Simulation summary

* Ni6In2N in Fm-3m, (111) surface, 13.0 Å film: PBEsol work function Φ 4.87 eV
* Zr10Ga6N in P-31m, (10-11) surface, 8.7 Å film: HSE06 work function Φ 3.44 eV